At the hybrid DFT (HSE06) level, Pt5InAs (P4/mmm) (r2SCAN structure) shows a ballistic conductance per area (across the (001) plane) of 0.194 ×10¹⁵ S/m², a ballistic conductance per area (across the (100) plane) of 0.147 ×10¹⁵ S/m², a ballistic conductance per area (across the (110) plane) of 0.149 ×10¹⁵ S/m², a ballistic conductance per area (across the (101) plane) of 0.159 ×10¹⁵ S/m² and a ballistic conductance per area (across the (111) plane) of 0.152 ×10¹⁵ S/m².
According to hybrid DFT (HSE06), B19 MoIr (Pmma) (remark: not checked against measurements) has a ballistic conductance per area (across the (001) plane) of 0.866 ×10¹⁵ S/m², a ballistic conductance per area (across the (100) plane) of 1.08 ×10¹⁵ S/m², a ballistic conductance per area (across the (010) plane) of 1.13 ×10¹⁵ S/m², a ballistic conductance per area (across the (110) plane) of 1.16 ×10¹⁵ S/m², a ballistic conductance per area (across the (101) plane) of 1.02 ×10¹⁵ S/m² and a ballistic conductance per area (across the (011) plane) of 1.09 ×10¹⁵ S/m².
At the RPBE level, CuAu3 (Pm-3m) (remark: not checked against measurements) shows a ballistic conductance per area (across the (001) plane) of 0.708 ×10¹⁵ S/m², a ballistic conductance per area (across the (110) plane) of 0.747 ×10¹⁵ S/m², a ballistic conductance per area (across the (111) plane) of 0.727 ×10¹⁵ S/m² and a ballistic conductance per area (mean over all planes) of 0.728 ×10¹⁵ S/m².
At the DFT (r2SCAN) level, hexagonal La$_3$HfSb$_5$ (P6$_3$/mcm) (r2SCAN lattice parameters and atomic positions) (remark: without dispersion, so weakly bound layers or chains may lie too far apart) shows a ballistic conductance per area (across the (0001) plane) of 0.275 ×10¹⁵ S/m², a ballistic conductance per area (across the (10-10) plane) of 0.108 ×10¹⁵ S/m², a ballistic conductance per area (across the (11-20) plane) of 0.111 ×10¹⁵ S/m² and a ballistic conductance per area (across the (10-11) plane) of 0.242 ×10¹⁵ S/m².
At the DFT (r2SCAN) level, LuOs2Si2 (I4/mmm) (r2SCAN structure) shows a ballistic conductance per area (across the (001) plane) of 0.688 ×10¹⁵ S/m², a ballistic conductance per area (across the (100) plane) of 0.596 ×10¹⁵ S/m², a ballistic conductance per area (across the (110) plane) of 0.565 ×10¹⁵ S/m², a ballistic conductance per area (across the (101) plane) of 0.621 ×10¹⁵ S/m² and a ballistic conductance per area (across the (111) plane) of 0.574 ×10¹⁵ S/m².
According to DFT (PBEsol), hexagonal LaRhIn (P$\bar{6}$2m) (r2SCAN lattice parameters and atomic positions) has a ballistic conductance per area (across the (0001) plane) of 0.522 ×10¹⁵ S/m², a ballistic conductance per area (across the (10-10) plane) of 0.360 ×10¹⁵ S/m², a ballistic conductance per area (across the (11-20) plane) of 0.363 ×10¹⁵ S/m² and a ballistic conductance per area (across the (10-11) plane) of 0.510 ×10¹⁵ S/m².
According to DFT (PBEsol), Cu2Al3 (P-3m1) (remark: not checked against measurements) has a ballistic conductance per area (across the (0001) plane) of 0.575 ×10¹⁵ S/m², a ballistic conductance per area (across the (10-10) plane) of 0.592 ×10¹⁵ S/m², a ballistic conductance per area (across the (11-20) plane) of 0.588 ×10¹⁵ S/m², a ballistic conductance per area (across the (10-11) plane) of 0.587 ×10¹⁵ S/m² and a ballistic conductance per area (mean over all planes) of 0.570 ×10¹⁵ S/m².
At the hybrid DFT (HSE06) level, CaMgPd (Pnma) (r2SCAN structure, axes b < a < c) shows a ballistic conductance per area (across the (111) plane) of 0.507 ×10¹⁵ S/m².
According to DFT (PBEsol), L12 Cu$_3$Au (Pm$\bar{3}$m) (remark: not checked against measurements) has a ballistic conductance per area (across the (001) plane) of 0.761 ×10¹⁵ S/m², a ballistic conductance per area (across the (110) plane) of 0.807 ×10¹⁵ S/m², a ballistic conductance per area (across the (111) plane) of 0.807 ×10¹⁵ S/m² and a ballistic conductance per area (mean over all planes) of 0.790 ×10¹⁵ S/m².
According to hybrid DFT (HSE06), α-zirconium diantimonide (r2SCAN-relaxed structure, c < a < b) has a ballistic conductance per area (across the (111) plane) of 0.0816 ×10¹⁵ S/m².
At the r2SCAN + SOC level, silver subfluoride (Ag$_2$F) (r2SCAN lattice parameters and atomic positions) shows a ballistic conductance per area (across the (0001) plane) of 0.160 ×10¹⁵ S/m², a ballistic conductance per area (across the (10-10) plane) of 0.386 ×10¹⁵ S/m², a ballistic conductance per area (across the (11-20) plane) of 0.394 ×10¹⁵ S/m² and a ballistic conductance per area (across the (10-11) plane) of 0.361 ×10¹⁵ S/m².
At the DFT (PBEsol) level, orthorhombic copper(II) telluride (r2SCAN-optimized geometry with lattice parameters a < b < c) (remark: without dispersion, so weakly bound layers or chains may lie too far apart; the lattice has imaginary phonons at 295 K in one or more functionals) shows a ballistic conductance per area (across the (001) plane) of 0.0644 ×10¹⁵ S/m², a ballistic conductance per area (across the (100) plane) of 0.609 ×10¹⁵ S/m², a ballistic conductance per area (across the (010) plane) of 0.456 ×10¹⁵ S/m², a ballistic conductance per area (across the (110) plane) of 0.640 ×10¹⁵ S/m², a ballistic conductance per area (across the (101) plane) of 0.558 ×10¹⁵ S/m² and a ballistic conductance per area (across the (011) plane) of 0.402 ×10¹⁵ S/m².
According to DFT (r2SCAN), KNa2 (P63/mmc) (r2SCAN structure) (remark: a lower, magnetic state may exist) has a ballistic conductance per area (across the (0001) plane) of 0.314 ×10¹⁵ S/m², a ballistic conductance per area (across the (10-10) plane) of 0.314 ×10¹⁵ S/m², a ballistic conductance per area (across the (11-20) plane) of 0.315 ×10¹⁵ S/m² and a ballistic conductance per area (across the (10-11) plane) of 0.330 ×10¹⁵ S/m².
At the DFT (PBEsol) level, WPt2 (Immm) (r2SCAN structure, axes a < b < c) shows a ballistic conductance per area (across the (001) plane) of 0.532 ×10¹⁵ S/m², a ballistic conductance per area (across the (100) plane) of 1.22 ×10¹⁵ S/m², a ballistic conductance per area (across the (010) plane) of 0.728 ×10¹⁵ S/m², a ballistic conductance per area (across the (110) plane) of 1.07 ×10¹⁵ S/m², a ballistic conductance per area (across the (101) plane) of 1.17 ×10¹⁵ S/m² and a ballistic conductance per area (across the (011) plane) of 0.691 ×10¹⁵ S/m².
At the DFT (PBEsol) level, hexagonal LuCuSn (P6$_3$/mmc) (r2SCAN lattice parameters and atomic positions) shows a ballistic conductance per area (across the (0001) plane) of 0.233 ×10¹⁵ S/m², a ballistic conductance per area (across the (10-10) plane) of 0.366 ×10¹⁵ S/m², a ballistic conductance per area (across the (11-20) plane) of 0.377 ×10¹⁵ S/m² and a ballistic conductance per area (across the (10-11) plane) of 0.361 ×10¹⁵ S/m².
At the DFT (r2SCAN) level, orthorhombic V$_3$GeN (Cmcm) (r2SCAN-optimized geometry with lattice parameters a < c < b) (remark: a lower, magnetic state may exist) shows a ballistic conductance per area (across the (001) plane) of 0.637 ×10¹⁵ S/m², a ballistic conductance per area (across the (100) plane) of 0.600 ×10¹⁵ S/m², a ballistic conductance per area (across the (010) plane) of 0.547 ×10¹⁵ S/m², a ballistic conductance per area (across the (110) plane) of 0.601 ×10¹⁵ S/m², a ballistic conductance per area (across the (101) plane) of 0.641 ×10¹⁵ S/m² and a ballistic conductance per area (across the (011) plane) of 0.656 ×10¹⁵ S/m².
According to DFT (r2SCAN), orthorhombic NbCoSi (Pnma) (structure optimized with r2SCAN, axes chosen so that c > a > b) has a ballistic conductance per area (across the (111) plane) of 0.177 ×10¹⁵ S/m².
According to DFT (r2SCAN), antiperovskite Ni$_3$InN (r2SCAN lattice parameters and atomic positions) has a ballistic conductance per area (across the (001) plane) of 0.351 ×10¹⁵ S/m², a ballistic conductance per area (across the (110) plane) of 0.365 ×10¹⁵ S/m² and a ballistic conductance per area (across the (111) plane) of 0.377 ×10¹⁵ S/m².
According to r2SCAN + SOC, Zr5Rh2In4 (Pbam) (r2SCAN structure, axes c < a < b) has a ballistic conductance per area (across the (111) plane) of 0.331 ×10¹⁵ S/m².
According to hybrid DFT (HSE06), rhombohedral Ti$_3$Ni$_4$ (R$\bar{3}$) (r2SCAN lattice parameters and atomic positions) has a ballistic conductance per area (across the (0001) plane) of 0.522 ×10¹⁵ S/m², a ballistic conductance per area (across the (10-10) plane) of 0.381 ×10¹⁵ S/m², a ballistic conductance per area (across the (11-20) plane) of 0.379 ×10¹⁵ S/m² and a ballistic conductance per area (across the (10-11) plane) of 0.494 ×10¹⁵ S/m².
According to TASK, C15 Al$_2$Sc (remark: not checked against measurements) has a ballistic conductance per area (across the (001) plane) of 0.510 ×10¹⁵ S/m², a ballistic conductance per area (across the (110) plane) of 0.527 ×10¹⁵ S/m², a ballistic conductance per area (across the (111) plane) of 0.527 ×10¹⁵ S/m² and a ballistic conductance per area (mean over all planes) of 0.526 ×10¹⁵ S/m².
According to LAK, γ-titanium aluminide (remark: not checked against measurements) has a ballistic conductance per area (across the (001) plane) of 0.720 ×10¹⁵ S/m², a ballistic conductance per area (across the (100) plane) of 0.824 ×10¹⁵ S/m², a ballistic conductance per area (across the (110) plane) of 0.837 ×10¹⁵ S/m², a ballistic conductance per area (across the (101) plane) of 0.829 ×10¹⁵ S/m², a ballistic conductance per area (across the (111) plane) of 0.844 ×10¹⁵ S/m² and a ballistic conductance per area (mean over all planes) of 0.819 ×10¹⁵ S/m².
At the DFT (PBEsol) level, trigonal Ag$_5$Pb$_2$O$_6$ (P$\bar{3}$1m) (r2SCAN lattice parameters and atomic positions) shows a ballistic conductance per area (across the (0001) plane) of 0.123 ×10¹⁵ S/m², a ballistic conductance per area (across the (10-10) plane) of 0.171 ×10¹⁵ S/m², a ballistic conductance per area (across the (11-20) plane) of 0.169 ×10¹⁵ S/m² and a ballistic conductance per area (across the (10-11) plane) of 0.145 ×10¹⁵ S/m².
At the r2SCAN + SOC level, tetragonal Os$_2$Al$_3$ (I4/mmm) (r2SCAN lattice parameters and atomic positions) shows a ballistic conductance per area (across the (001) plane) of 0.211 ×10¹⁵ S/m², a ballistic conductance per area (across the (100) plane) of 0.547 ×10¹⁵ S/m², a ballistic conductance per area (across the (110) plane) of 0.542 ×10¹⁵ S/m², a ballistic conductance per area (across the (101) plane) of 0.537 ×10¹⁵ S/m² and a ballistic conductance per area (across the (111) plane) of 0.538 ×10¹⁵ S/m².